Calculated properties

ωB97M-V//ωB97X-D3(BJ) run on the gas-phase dissociative ionization e⁻ + TiH2Cl → TiHCl⁺ + H + 2 e⁻ (remark: not checked against measurements) finished: thermochemical threshold Eth(0 K) = 10.31 eV
optB88-vdW//rev-vdW-DF2 run on bond-breaking step that turns adsorbed CO₂ into adsorbed CO plus oxygen adatom on N/Ti-terminated TiN(100) (remark: not checked against measurements) finished: ΔE_rxn (species adsorbed separately) = -0.04 eV
RPBE//rev-vdW-DF2 run on the reaction BOC(CH3)(CHC(CH3)(O))* → acac* + B* on Ru(10-11), acac: acetylacetonate (remark: not checked against measurements) finished: ΔE_rxn (species adsorbed separately) = -0.02 eV
HSE run on 4H-silicon carbide [P6₃mc], carbon divacancy (V_C–V_C), 4H polytype, charge -1, spin 1/2, on the quasi-cubic site of C and the quasi-cubic site of C, about C1 symmetry, nucleus: Si with 4 C at 1.88 to 1.89 Å, 3.05 Å from the atom with the most spin finished: net unpaired spin inside the atomic Voronoi polyhedron = 0.018 electrons, Ns↑ − Ns↓ in the atom's PAW sphere = 0.003 electrons, site-projected net spin of p character (PAW sphere) = 0.006 electrons, d-orbital spin population in the atom's PAW sphere = 0.003 electrons
LAK ΔSCF on r2SCAN geometries run on In-Ga-O in the amorphous phase (In:Ga at. ratio 1:1), defect-free quenched configuration #1 (remark: such values missed their lab check; a learned potential made the glass) finished: change in the average core-level separation Eb(O 1s) − Eb(In 3d) compared with the In₂O₃ crystal = 0.02 eV, shift in mean XPS binding energy difference (O 1s − Ga 2p), referenced to crystalline β-phase Ga₂O₃ = -0.35 eV
RPBE run on a single Rh adatom at a B step (with a triangular microfacet), with Ni in every second site of its edge, of Rh(111) (remark: the same calculation in r2SCAN+rVV10 missed its lab check on barriers; functionals disagree on its spin; the slab's magnetism may be an artefact; the added element's arrangement is assumed) finished: energy barrier for hops parallel to the step, at its lower edge = 0.483 eV, Ehrlich–Schwoebel barrier for hopping (step-descent saddle energy minus terrace saddle energy) = 0.366 eV, Ehrlich-Schwoebel (ES) barrier, exchange mechanism, as descent saddle minus terrace saddle = -0.021 eV
rev-vdW-DF2 run on a 3-atom Ru cluster on bare monoclinic HfO2(-111), lowest form found, unreacted with the surface (remark: the same calculation in r2SCAN+rVV10 missed its lab check; the flat form isn't level) finished: energy per atom above the bulk-metal reference = 3.02 eV, average binding energy per atom of the supported cluster, free-atom reference (positive = bound) = 4.14 eV
r²SCAN run on silicon [Fd3̄m], (001)[110] shear loading, all other σij = 0 finished: shear modulus G at small strain = 83 GPa
r2SCAN+rVV10 run on Si(001)-(2×1), bare except at the reaction site, reaction H* + H* → H2(g) (recombinative desorption) at neighbouring atoms of two dimers in one row (Si-H and Ge-H), 2.36 nm² surface cell (remark: the reference surface relaxed to a lower form) finished: zero-point energy difference between transition state and initial state = -0.08 eV, ΔZPE of reaction (to separated products) = -0.15 eV
r²SCAN run on a-InGaZnO₄ at a low density of 5.53 g/cm³, Ga atom (bonded to 4 O; 3.09 Å from the defect) at an O vacancy holding two H (charge 0; as two H on metals; the missing O was bonded to 3 In and 1 Ga; nearest metals Ga at 1.9 Å, In at 2.3 Å, In at 2.4 Å, In at 2.8 Å and In at 3.6 Å) (remark: such values missed their lab check; a learned potential made the glass; includes a lasting rearrangement of the glass) finished: nuclear quadrupole coupling constant C_Q of ⁷¹Ga = 24.9 MHz, asymmetry parameter of the nuclear quadrupole interaction = 0.12
HSE run on monoclinic HfO₂ (P21/c) with uncompensated O vacancies on 3.12% of O sites, supercell of Hf₃₂O₆₂, σij = 0 for all components (remark: not checked against measurements) finished: shortest lattice parameter of the pseudocubic cell = 5.122 Å, intermediate pseudo-cubic cell parameter = 5.171 Å, length of the longest pseudocubic cell edge = 5.294 Å
rev-vdW-DF2 run on CH₃C(CH)O* → CH₂C(CH)O* + H* on the Si-terminated NiSi₂(111) surface (remark: not checked against measurements) finished: ΔE_rxn (species adsorbed separately) = 0.55 eV
ωB97M-V//ωB97X-D3(BJ) run on the gas-phase dissociation VCl3(NMe2)⁺ → VCl3 + NMe2⁺ (remark: not checked against measurements; the double hybrid and the other functionals disagree; a ground state's spin is unsure; the ion is taken intact, though it has a lower isomer) finished: 0 K dissociation energy = 2.77 eV
r2SCAN+rVV10 run on hydroxylated monoclinic ZrO2(-111), with 4.5 bridging OH per nm², reaction MoOF4 → MoOF3* + F*, 1.33 nm² cell finished: Mo-O distance of the bond formed in the reaction, in the product geometry = 1.84 Å, F-Zr distance of the bond formed in the reaction, in the product geometry = 1.94 Å
LAK on r2SCAN geometries run on amorphous In-Ga-Zn oxide (In:Ga:Zn = 2:1:1), H atom (neighbours Zn at 1.67 Å (which has 3 O), In at 1.92 Å (4 O); nearest O at 2.67 and 2.68 Å) at an O vacancy holding one H (charge -1; as H on metal; the missing O was bonded to 3 In and 1 Zn; nearest metals Zn at 1.8 Å, In at 2.2 Å, In at 2.7 Å, In at 2.8 Å and In at 3.4 Å) (remark: such values missed their lab check, which had only other elements; a learned potential made the glass; it may ionize in a larger cell; metals trap two of the electrons, and in HSE06 such forms are almost never as stable as charge +1) finished: C_Q(²H) = 0.062 MHz, asymmetry parameter of the nuclear quadrupole interaction = 0.32
BEEF-vdW on rev-vdW-DF2 geometries run on bare Mo(110), ordered monolayer of the carboxylic acid C19H38O2 (R-COOH → RCOO* + ½ H2, R = octadecyl), 3.58 molecules per nm², 1 per cell (remark: this kind of calculation missed its lab check; such changes were mostly too negative; a carboxylate has bent over, and binds through its carbon too) finished: coating-induced work function change = -0.71 eV
RPBE at r2SCAN's lattice run on wurtzite AlN [P63mc], interstitial H next to interstitial H, charge 0, C3v symmetry, local vibrational mode: the highest of 3, mainly a stretch of H-H finished: harmonic frequency = 4171 cm^-1
ωB97X-D3(BJ) run on exchange reaction AlH(CH₃)₂(g) + Al(C₂H₅)₃(g) → AlH(C₂H₅)(CH₃)(g) + Al(C₂H₅)₂(CH₃)(g) finished: ΔSr(T = 298 K, P = 1 bar) = 18.4 J/(mol K), ZPE correction to ΔH_rxn = 0.4 kJ mol⁻¹
HSE06 ΔSCF on r2SCAN+rVV10 geometries run on α-cristobalite SiO₂(101) slab with single (Q3) silanols at a coverage of 4.9 nm⁻², N atom (in C16H42N4Zr; bonded to H, 2 C and Zr; donating an H bond to O) of reacted Zr(NEt2)4 (turned into C16H42N4Zr (with H2 from the slab, on O)), at a coverage of 0.61/nm² (remark: not checked against measurements; other products may be lower) finished: core-level N 1s binding-energy shift (relative to N bonded to 2 C and Zr in gaseous Zr(NEt2)4) = 2.59 eV
rev-vdW-DF2 run on MoF₄(ads) → MoF₃(ads) + F(ads) on hexagonal MoSi₂(101̄1) (Si termination) (remark: this method missed its lab check; the surface itself rearranges) finished: Ea from the adsorbed reactant = 0.33 eV
RPBE-D3//r2SCAN+rVV10 run on AlMe2Cl adsorbed on amorphous Si3N4 with 4.3 NH2 and 4.3 NH per nm², undissociated, 0.86 molecules/nm² (remark: not checked against measurements; one small patch, and a learned potential made the glass; counts from the monomer, though the vapour can be largely dimers; the surface is metastable, as it has a lower form) finished: E_slab+ads − E_slab − E_ads,free = -1.81 eV
LAK run on LaCu₂Sn₂ [P4/nmm], crystal structure from r2SCAN finished: Fermi velocity averaged over the Fermi surface = 7.13 ×10⁵ m/s
PBEsol (partly with r2SCAN force constants) + T-matrix and Boltzmann transport run on corundum (alumina), Re at the Al position (Re_Al), defect conc. 1E20/cm3, q = +1, 3 unpaired e⁻, excl. free-carrier scattering (remark: the same calculation in r2SCAN missed its lab check on dopants that give free carriers; the defect's scattering is probably a little low; leaves out scattering by the defect's spin or reorientation; may not be converged in the phonon mesh) finished: κ_lat perpendicular to c at 300 K = 24.0 W m⁻¹ K⁻¹, lattice thermal conductivity along the c axis at 300 K = 24.3 W m⁻¹ K⁻¹
GGA-PBEsol run on LuNiC₂ [Amm2] (remark: not checked against measurements; the phonons aren't converged; the lattice has imaginary phonons at 295 K in one or more functionals) finished: ρλ along the a axis at constant λ = 9.97 ×10⁻¹⁶ Ω m², ρ₀λ product along b (constant mean free path approximation) = 37.3 ×10⁻¹⁶ Ω m², ρ₀λ product along c (constant mean free path approximation) = 52.4 ×10⁻¹⁶ Ω m², product of bulk resistivity and electron mean free path, averaged over current directions, with constant mean free path = 20.5 ×10⁻¹⁶ Ω m²